Computed values

Q: What does r2SCAN give for CdGa2InSr (#119)?
A: The theoretical band gap Eg is 0.0 eV.

Task: estimate the r2SCAN result for La4MgO13Si3 (#173).
Answer: splitting of the top two valence bands 0.02 eV

Task: estimate the r2SCAN result for Mg2Al (Cmcm).
Answer: ρλ along the worst axis 10.0 ×10⁻¹⁶ Ω m²

Q: What does r2SCAN+U give for Li2Ni3O14P4 (#14)?
A: The elastic constant C44 is 61.0 GPa, the elastic constant C55 is 47.2 GPa, the elastic constant C66 is 59.1 GPa, the elastic constant C15 is -6.5 GPa, the elastic constant C25 is -10.5 GPa and the elastic constant C35 is 24.1 GPa.